Simulation summary

## HfZrO4 [Pc], Ga on Hf's site next to Ta on Hf's site, polar orthorhombic phase, Hf and Zr in alternate (001) planes, charge 0
r2SCAN results
Bader atomic charge at a single Hf site (distance to defect centre: 5.5 Å): 2.66 e

## amorphous indium gallium oxide with an atomic In:Ga ratio of 2:1, In atom (bonded to 5 O; 3.22 Å from the defect) at interstitial H (charge +1; as a hydroxyl; nearest metals Ga at 2.4 Å, In at 2.6 Å, Ga at 2.7 Å, In at 2.7 Å and Ga at 2.8 Å)
HSE06 on r2SCAN geometries results
remark: such values missed their lab check, which had only other elements; a learned potential made the glass
¹¹⁵In quadrupolar coupling constant C_Q: 358 MHz

## pre-reaction complex of the gas-phase ligand exchange ZrH₃Cl + BH₃ → ZrH₄ + BH₂Cl, calculated as a singlet
ωB97X-D3(BJ) results
entropy relative to the separated reactants at 298 K and 1 bar: -143.7 J/(mol K)
zirconium–boron interatomic distance for the additional bond joining the reactants: 2.27 Å
Zr-B MBO (additional reactant–reactant bond): 0.56
zirconium–hydrogen interatomic distance for the additional bond joining the reactants: 2.09 Å
Zr-H MBO (additional reactant–reactant bond): 0.26
hydrogen–boron interatomic distance for the additional bond joining the reactants: 1.26 Å

## diffusion of the pair of substitutional Cl and a vacancy on Si sites along the (011) twin boundary in MnP-type NiSi
r2SCAN results
remark: not checked against measurements
E_seg relative to the same defect in bulk NiSi (negative = bound): -0.42 eV

## RuCl₄(ads) → RuCl₃(ads) + Cl(ads) on Ru(0001) at a CH₃ precoverage of 5.9 nm⁻², slab area 1.02 × 10⁻¹⁴ cm² per cell
optB88-vdW//rev-vdW-DF2 results
remark: the same calculation in rev-vdW-DF2 missed its lab check on clean surfaces' barriers; the saddle has no imaginary mode on a rigid slab; the layer rearranges into a higher form than its reference, and a lower one may exist
activation energy (Ea) relative to the adsorbed reactant state: 0.23 eV
Ea,app (from the gas-phase reactant): -4.18 eV
transition-state energy relative to that on the clean surface, both referenced to the gas phase: 1.59 eV

## gas-phase reaction Ir(acac)(cod) + H₂O₂ → Ir(OOH)(cod) + acacH, Hacac: acetylacetone (enol), acac: acetylacetonate, cod: 1,5-cyclooctadiene
ωB97M-V//ωB97X-D3(BJ) results
remark: this method missed its lab check on transition metals' reaction enthalpies; a species has a lower, rearranged form; a species is a high-lying singlet, not what would really form
heat of reaction ΔH at 298 K: 112.6 kJ mol⁻¹
free enthalpy of reaction ΔrG at 100 °C and 1 bar: 101.7 kJ mol⁻¹
free enthalpy of reaction ΔrG at 200 °C and 1 bar: 98.4 kJ mol⁻¹
free enthalpy of reaction ΔrG at 300 °C and 1 bar: 95.1 kJ mol⁻¹
free enthalpy of reaction ΔrG at 400 °C and 1 bar: 91.8 kJ mol⁻¹

## reaction Rh(EtCp)(chd)* → Rh(EtCp)* + chd* on Rh(211) precovered with 7.9 NH per nm², 1.78 nm² cell, chd: 1,3-cyclohexadiene
harmonic transition-state theory on RPBE//rev-vdW-DF2 results
remark: may be too fast, as any rise to the separated fragments isn't counted; the reactant is unbound in this method, so this means little
200 °C forward rate constant, log10(k/s⁻¹): -16.6
300 °C forward rate constant, log10(k/s⁻¹): -11.7
400 °C forward rate constant, log10(k/s⁻¹): -8.3

## MoF₅ adsorbed on Mo(110) with a precoverage of 7.1 CH₃ nm⁻², slab area 1.12 × 10⁻¹⁴ cm² per cell
optB88-vdW//rev-vdW-DF2 results
remark: the same calculation in rev-vdW-DF2 missed its lab check on clean surfaces; the layer rearranges into a higher form than its reference, and a lower one may exist; an adsorbed state may be short-lived; it may split as it lands
adsorption energy relative to that on the clean surface (positive = destabilized): 1.34 eV

## (0001) face of beta-Si₃N₄ bearing 6.0 NH₂ and 6.0 NH species per square nanometre, Ru atom (in a molecule with no bond to the surface; bonded to 10 C) of intact adsorbed Ru(EtCp)2, coverage = 0.67/nm2
HSE06 ΔSCF on r2SCAN+rVV10 geometries results
remark: not checked against measurements; less sure for a transition metal in a compound
core-level Ru 3d5/2 binding-energy shift (relative to Ru bonded to 10 C in gaseous Ru(EtCp)2): -0.79 eV

## amorphous indium gallium oxide with an atomic In:Ga ratio of 1:1, O atom (neighbours In at 2.09 Å (which has 5 O), In at 2.13 Å (6 O), Ga at 2.19 Å (5 O), In at 2.23 Å (6 O)), 1 eV broadening applied, energies calibrated with the experimental ZnO peak, for defect-free quenched realization 2 after reorganising to a lower-energy structure
LAK with a full core hole on r2SCAN geometries results
remark: such values missed their lab check; a learned potential made the glass
leading-edge position of the O K-edge XAS at σ_abs = 0.25 Mb: 531.27 eV
intensity-weighted mean energy of the O K-edge absorption (528–548 eV): 538.45 eV
X-ray absorption peak energy Ep (O K edge, 1st of 2 peaks): 532.8 eV
O K-edge NEXAFS peak energy (2nd peak out of 2): 539.7 eV

## monoclinic ZrO2 [P21/c], La on Zr's site next to Ti on Zr's site, charge 0, spin 1/2, about C1 symmetry, nucleus: O with 3 Zr at 2.05 to 2.18 Å, 2.71 Å from the atom with the most spin
HSE06 results
remark: a lower, rearranged state exists
smallest-magnitude principal value of the ¹⁷O hyperfine tensor: 0.41 MHz
principal component of A(¹⁷O) with the second-largest magnitude: 0.49 MHz
oxygen-17 hyperfine interaction tensor eigenvalue farthest from zero: -10.7 MHz
core-polarization contribution to the ¹⁷O isotropic hyperfine coupling constant: 2.94 MHz

## Ir(110)/m-HfO₂(001) (P21/c)/Ir(110) capacitor under short-circuit boundary conditions, 8 cation planes thick, polar-phase lattice imposed, twofold axis a aligned with the polar phase's long axis, fcc iridium strained to the film, atomically sharp single-domain model
RPBE on r2SCAN+rVV10 geometries results
remark: not checked against measurements
E(capacitor) − E(same capacitor, polar film): -88 meV per formula unit
ΔE_interfaces+field relative to the polar capacitor: -0.11 J m⁻²

## gas-phase abstraction Pt(MeCp)(CH3)3 + NH2 → Pt(cyclo[C(CH2)CHCHCHCH])(CH3)3 + NH3
ωB97X-D3(BJ) results
change in entropy from reactants to products at 298 K and 1 bar: -0.5 J/(mol K)

## α-cristobalite SiO2(101) with 4.9 single silanols per nm², reaction O-Ge(OMe)3* + Sb(SiMe3)3 → O-Ge(OMe)2(Sb(SiMe3)2)* + SiMe3(OMe) (ligand swap with a co-reactant; following O-H* + Ge(OMe)4 → O-Ge(OMe)3* + MeOH; the grafted Ge is bonded to one O of the surface), 1.63 nm² cell
RPBE//r2SCAN+rVV10 results
remark: not checked against measurements
precursor-state adsorption energy before reaction (negative = bound): 0.62 eV
energy change on going from the separated reactants to the separated products: -0.73 eV
energy of the separated products relative to the separated reactants, at the best site found: -0.75 eV
reaction energy ΔE, separated reactants → adsorbed products (before desorption): -0.59 eV
energy cost of desorbing the gaseous product from the surface: -0.14 eV

## substitutional Mg_Ti at the coincidence-site interface of C54-structure TiSi₂(001) with 3C-SiC(111) terminated by Si, one solute atom per 0.59 nm², matched at 3:7 surface cells, rotated by 10.7°, SiC strained by 1.6% and 1%, with a the shortest axis and c the longest
r2SCAN results
remark: this method missed its lab check; an idealized interface, with no sites tried inside the SiC; includes a transfer of charge that parted faces wouldn't have
ΔW_sep per solute atom (Rice-Wang), solute on the SiC fracture surface, negative for embrittlement: -0.93 eV
areal change in work of separation caused by the solute (negative if embrittling), solute on the SiC fracture surface: -0.25 J m⁻²

## hexagonal GeO₂, fluorine at the oxygen position neighboring interstitial hydrogen, charge +1, spin 1/2, about C1 symmetry, nucleus: Ge with 3 O at 1.76 to 1.94 Å, part of the defect and with the most spin
PBEsol on HSE06 geometries results
remark: this charge is never the stable one; the isotropic part lacks core polarization
⁷³Ge Fermi contact hyperfine interaction: -769 MHz
⁷³Ge axial hyperfine parameter b (defined by A∥ = a + 2b): -13.5 MHz

## H-terminated Ge(111) (one H per surface Ge atom), etch step F2(g) → F (on a further Ge) + F (on the site's own Ge), with the surface's Ge-Ge and Ge-Ge (the named bond) parted, and Ge-H formed (the first reaction of F2 near the Ge-Ge back bond of (*Ge)3GeH), simulation box with 1.25 nm² in-plane area
r2SCAN+rVV10 results
ΔZPE_rxn (separated reactants → product): 0.02 eV

## amorphous In-Ga-Zn oxide (In:Ga:Zn = 5:1:3), In atom (bonded to 5 O; 3.55 Å from the defect) at an O vacancy holding one H (charge +1; as H on metal; the missing O was bonded to 2 In and 2 Zn; nearest metals Zn at 1.8 Å, In at 2.2 Å, In at 2.2 Å, Zn at 2.9 Å and Zn at 3.5 Å)
r2SCAN results
remark: not checked against measurements; a learned potential made the glass; without the cell's charged background, about 0.2 eV higher per unit of positive charge; with the core hole its sign may differ
initial-state In 1s binding energy relative to the average for indium in the defect-free film: 0.07 eV
initial-state chemical shift of the In 1s XPS binding energy from the same atom's defect-free value: 0.01 eV

## H/Si(001)-(2×1) surface subjected to −3.0% in-plane biaxial strain, neutral Bi atom on Si's site, simulation box cross-sectional area: 2.22 nm2
rev-vdW-DF2//r2SCAN+rVV10 results
remark: r2SCAN+rVV10 missed its lab check; a state is metallic, and so sensitive to the k-mesh; the dopant has lost some of that site's bonds
segregation energy from the ninth atomic layer to the top atomic layer (negative if favourable): -0.30 eV

## clean Si(001)-2×1, band of the symmetric stretch of H bonded to Ge and Si (one mode per cell) at the reacting site after the step Ge2H6(g) → Ge2H5* + H* (at neighbouring atoms of two dimers in one row (bare Si and bare Ge)), 2.4 nm² cell
rev-vdW-DF2 results
remark: the product may have lower forms
harmonic wavenumber: 884 1/cm

## Al₂Pt [Fm3̄m], solute Nb atoms, chemical potentials bounded by the elemental phases or spontaneous vacancy formation, competing compounds not considered
optB86b-vdW on r2SCAN geometries results
remark: the same calculation in r2SCAN missed its lab check
Q (V_Al mechanism, equilibrium, Pt-rich, from the most stable site): 2.05 eV
equilibrium activation energy for diffusion by the Al vacancy mechanism, relative to its most stable site (Al-rich limit): 3.38 eV

## V atom inserted into amorphous Si₃N₄, q = +3, ensemble mean over amorphous models, lowest-energy site in each
r2SCAN results
remark: a learned potential made the glass; the guest binds to a flaw of the glass in some cells
net Bader charge of V: 1.71 e
spin moment of the whole cell (N↑ − N↓): 2 μ_B

## GaMe3 adsorbed on bare TaC(100), coverage 0.78 per nm², intact
vdW-DF2 results
closest bonding distance of adsorbate Ga to surface C: 2.36 Å

## MgO [Fm3̄m], boron at the magnesium position neighboring scandium at the magnesium position, charge +2, Cs symmetry, local vibrational mode: the 4th highest of 4
r2SCAN results
KE(defect B)/KE(mode): 0.57
proportion of the vibrational mode's kinetic energy carried by an O neighbour 1.41 Å away from the B of the defect (greatest share of 3 such neighbours): 0.08
KE(O)/KE(mode) for O at 1.41 Å from defect B (2nd highest ratio of 3 such atoms): 0.08
mode kinetic energy fraction on O at 1.41 Å from the defect B atom (3rd highest value among 3 such neighbors): 0.08
displacement angle θ relative to ⟨111⟩ (defect B): 0 °

## pristine surface of amorphous Al₂O₃, Al atom (bonded to 3 C, and to O of the surface) of intact adsorbed AlMe3, coverage = 0.90/nm2
HSE06 ΔSCF on r2SCAN+rVV10 geometries results
remark: its lab check passed, but had no case like this; one small patch, and a learned potential made the glass; at best metastable, as a reacted form is lower
aluminum 2p3/2 core-electron binding energy shift (ΔCEBE) from the same level in the substrate: -0.99 eV

## cubic O₃Y₂ [Ia3̄], calcium at the yttrium position neighboring germanium at the yttrium position, charge +1, spin 1/2, on the Y site with 6 O at a mean 2.28 Å and the Y site with 6 O at a mean 2.28 Å, about C1 symmetry, nucleus: Y with 6 O at 2.20 to 2.46 Å, 2.23 Å from the atom with the most spin
r2SCAN on HSE06 geometries results
net spin within the atom's Voronoi cell: -0.013 electrons

## protonolysis reaction HfCl₂I₂(g) + HI(g) → HfClI₃(g) + HCl(g)
ωB97X-D3(BJ) results
activation entropy ΔS‡ at 298 K and 1 bar for the singlet pathway from isolated reactants: -143.6 J/(mol K)
zero-point energy of the singlet transition state relative to the separated reactants: -3.0 kJ mol⁻¹

## gas-phase dissociation NbF5(SMe2)⁻ → NbF5⁻ + Me2S
ωB97M-V//ωB97X-D3(BJ) results
remark: not checked against measurements
D(0 K): 0.56 eV

## AsGa [F4̄3m], interstitial Zn atom at the As-type core of the Frank partial of vacancy character, b = 1/3⟨111⟩, ξ = ⟨110⟩, SF plane (111), best core geometry from the search, supercell length 16.0 Å per defect along the line
dielectric-dependent r2SCAN hybrid on r2SCAN geometries results
remark: the same calculation in r2SCAN missed its lab check in Si
binding energy to the dislocation (positive = attractive) for a mid-gap Fermi level, charge state 0 at the core and +2 in the bulk: 2.37 eV

## diffusion of the pair of substitutional Si and a vacancy on Cu sites in bulk θ-CuAl2
r2SCAN results
remark: not checked against measurements; a path might leave an antisite behind
migration activation energy: 1.06 eV

## amorphous gallium zinc oxide with an atomic Ga:Zn ratio of 2:1, O atom (of a hydroxyl; neighbours Ga at 1.89 Å (which has 4 O), Ga at 1.89 Å (4 O); H at 1.048 Å; 1.05 Å from the defect) at interstitial H (charge +1; as a hydroxyl; nearest metals Ga at 2.2 Å, Ga at 2.3 Å, Ga at 2.6 Å, Ga at 2.8 Å and Ga at 3.4 Å)
r2SCAN with half a core hole results
remark: such values missed their lab check; a learned potential made the glass
shift in the O K-edge absorption threshold with respect to the same atom without the defect: 1.31 eV
E_centroid(with defect) − E_centroid(without defect) for the same atom's O K-edge absorption: 1.28 eV

## H-passivated Si(001)-2×1, neutral Al atom on Si's site, simulation box cross-sectional area: 2.36 nm2
r2SCAN+rVV10 results
Hirshfeld charge of the Al atom (in the top atomic layer): 0.16 e
Hirshfeld charge of the Al atom (in the third atomic layer (between the dimer rows)): 0.07 e
Hirshfeld charge of the Al atom (in the third atomic layer (under a dimer row)): 0.05 e
Hirshfeld charge of the Al atom (in the fourth atomic layer (under a dimer row)): 0.05 e
Hirshfeld charge of the Al atom (in the sixth atomic layer): 0.05 e
Hirshfeld charge of the Al atom (in the top atomic layer, without that site's H): 0.20 e